Q: What does r2SCAN+rVV10 give for a 7-layer stack of WSe2 in AbA BcB CaC AbA BcB CaC AbA stacking (sites lettered from the bottom, anions in capitals) (remark: not checked against measurements)?
A: The share of the conduction band minimum on layer 4 from the bottom is 10 %, the share of the conduction band minimum on layer 5 from the bottom is 3 %, the share of the conduction band minimum on layer 6 from the bottom is 1 % and the share of the conduction band minimum on layer 7 from the bottom is 0.00 %.

Q: What does rev-vdW-DF2 with spin-orbit coupling give for a 7-layer stack of MoS2 in AbA BcB CaC AbA BcB CaC AbA stacking (sites lettered from the bottom, anions in capitals) (remark: not checked against measurements)?
A: The share of the conduction band minimum on layer 4 from the bottom is 7 %, the share of the conduction band minimum on layer 5 from the bottom is 2 %, the share of the conduction band minimum on layer 6 from the bottom is 0.00 % and the share of the conduction band minimum on layer 7 from the bottom is 0.00 %.